At the HSE06 level, RbCaMn2Br8 [P-3] shows a largest absolute integrated magnetization in any Mn atomic sphere of 4.29 μB and a largest absolute integrated magnetization in any Br atomic sphere of 0.10 μB.

At the HSE06 level, NaHoNiWO6 [P21] (remark: 4f moments left out) shows a largest absolute integrated magnetization in any Ni atomic sphere of 1.72 μB.

At the HSE06 level, CoBPO4(OH)2 [P3_121] shows a largest absolute integrated magnetization in any Co atomic sphere of 2.66 μB.

At the HSE06 level, Mn2CrNpO8 [Cmm2] shows a largest absolute integrated magnetization in any Mn atomic sphere of 3.35 μB, a largest absolute integrated magnetization in any Cr atomic sphere of 2.34 μB and a largest absolute integrated magnetization in any Np atomic sphere of 1.01 μB.

At the HSE06 level, Ag2PdF5 [C2/c] shows a largest absolute integrated magnetization in any Pd atomic sphere of 0.59 μB.

At the HSE06 level, Rb2IrBr5Cl [I4mm] shows a largest absolute integrated magnetization in any Ir atomic sphere of 0.61 μB.

According to HSE06, CsCo2MnBr8 [R-3] has a largest absolute integrated magnetization in any Mn atomic sphere of 4.34 μB, a largest absolute integrated magnetization in any Co atomic sphere of 2.63 μB and a largest absolute integrated magnetization in any Br atomic sphere of 0.13 μB.

According to HSE06, Cs4KCr3Cl12 [I4/mmm] has a largest absolute integrated magnetization in any Cr atomic sphere of 3.37 μB.

At the HSE06 level, RbNaRuO4 [P2_1/m] shows a largest absolute integrated magnetization in any Ru atomic sphere of 0.82 μB and a largest absolute integrated magnetization in any O atomic sphere of 0.18 μB.

At the HSE06 level, Pb4MnSb3O13 [Cm] shows a largest absolute integrated magnetization in any Mn atomic sphere of 3.40 μB.

At the HSE06 level, MgRhIrO6 [P-31c] shows a largest absolute integrated magnetization in any Ir atomic sphere of 0.94 μB, a largest absolute integrated magnetization in any Rh atomic sphere of 0.49 μB and a largest absolute integrated magnetization in any O atomic sphere of 0.33 μB.

At the HSE06 level, Rb2TlFeCl6 [R-3m] shows a largest absolute integrated magnetization in any Fe atomic sphere of 4.09 μB.